Calculated properties

According to r2SCAN with semicore states, a Ga atom (bonded to 4 O at 1.82 to 1.88 Å) (the 2nd highest in coupling of 3 such) in amorphous Ga-Zn oxide (Ga:Zn = 1:1) (defect-free, quenched sample 5) (remark: such values missed their lab check; a learned potential made the glass) has a gallium-71 quadrupolar coupling C_Q of 8.8 MHz.
At the LAK on r2SCAN geometries level, a Ga atom (bonded to 5 O; 2.84 Å from the defect) at an O vacancy holding one H (charge +1; as H on metal; the missing O was bonded to 1 In, 1 Ga and 1 Zn; nearest metals Ga at 2.1 Å, Zn at 2.1 Å, In at 2.7 Å, Ga at 2.7 Å and Zn at 3.1 Å) in amorphous In-Ga-Zn oxide (In:Ga:Zn = 1:4:1) (remark: such values missed their lab check; a learned potential made the glass; the sign means little, as η is near 1) shows a gallium-71 quadrupolar coupling C_Q of -9.8 MHz.